First-principles data

1. YCuZn (#12): MACE-MPA-0 (machine-learned potential) lowest optical phonon at the zone centre (negative if imaginary) 71.24 cm⁻¹
2. SrLaZnNbO6 (#1), fixed BaLaZnNbO6 cell: DFT (PBEsol) lowest optical phonon at the zone centre (negative if imaginary) 51.02 cm⁻¹
3. Cu4Al3GaGe4 (#107): PET-OMat-S (machine-learned potential) lowest optical phonon at the zone centre (negative if imaginary) 27.88 cm⁻¹
4. SrMg2H6 (P-31m), -2.25% biaxial strain in the (11-20) plane, other dimensions held: HISS lowest optical phonon at the zone centre (negative if imaginary) 89.64 cm⁻¹
5. AgAuCuNbTe4 (#16): PET-MAD-S 1.6 (machine-learned potential) lowest optical phonon at the zone centre (negative if imaginary) 37.11 cm⁻¹
6. TaNi (#123): AM05 lowest optical phonon at the zone centre (negative if imaginary) 183.8 cm⁻¹
7. In3Ga3Sb2P4 (#8), (001) biaxial strain, ε∥ = +1.6%, ε⊥ = 0: DFT (PBEsol) lowest optical phonon at the zone centre (negative if imaginary) 34.03 cm⁻¹
8. Ti2Ni (#139), (001)-plane biaxial strain: +2.4%: DFT (LDA) lowest optical phonon at the zone centre (negative if imaginary) 169.6 cm⁻¹
9. In2BAs2Sb (#44): PET-OMat-S+D3(BJ) (machine-learned potential) lowest optical phonon at the zone centre (negative if imaginary) 48.63 cm⁻¹, mean lattice thermal conductivity at 300 K 12.86 W/(m K), mean lattice thermal conductivity at 300 K with a single isotope of each element 12.93 W/(m K)
10. B5N4Sb (#119): SevenNet-l3i5 (machine-learned potential) lowest optical phonon at the zone centre (negative if imaginary) 66.13 cm⁻¹
11. LiGaSeS (#24), (001) biaxial strain, ε∥ = +1.5%, ε⊥ = 0: DFT (r2SCAN) lowest optical phonon at the zone centre (negative if imaginary) 91.37 cm⁻¹, mean electronic relative permittivity 4.923, long-wavelength refractive index (mean over directions) 2.219
12. rutile MgF2 (P42/mnm), +3% shear strain between [001] and [110]: DFT (PBEsol) lowest optical phonon at the zone centre (negative if imaginary) 84.25 cm⁻¹, mean lattice thermal conductivity at 300 K 19.77 W/(m K), lattice thermal conductivity across the c axis at 300 K 16.43 W/(m K), lattice thermal conductivity along the c axis at 300 K 26.47 W/(m K), mean lattice thermal conductivity at 300 K with a single isotope of each element 20.05 W/(m K); vs measured: unstrained MgF2 (P42/mnm): thermal conductivity = 14.6 W/(m K) (polycrystal, Irtran 1), thermal conductivity = 21 W/(m K) (single crystal, in the basal plane); unstrained MgF2 (rutile, P42/mnm): thermal conductivity = 21 W/(m K) (single crystal, along c, 300 K)
13. Na2CaCl4 (#65): PET-OMat-S (machine-learned potential) lowest optical phonon at the zone centre (negative if imaginary) 59.01 cm⁻¹
14. InAlPSb (#160), (0001)-plane biaxial strain: -1.2%: DFT (PBEsol) lowest optical phonon at the zone centre (negative if imaginary) 47.37 cm⁻¹
15. BaAs2B2O7 (#155): DFT (PBEsol) lowest optical phonon at the zone centre (negative if imaginary) 76.01 cm⁻¹, mean electronic relative permittivity 3.688, long-wavelength refractive index (mean over directions) 1.920, birefringence (extraordinary less ordinary index) -0.136
16. BePbZn2S4 (#121), fixed BeHgZn2S4 cell: DFT (r2SCAN) lowest optical phonon at the zone centre (negative if imaginary) 21.71 cm⁻¹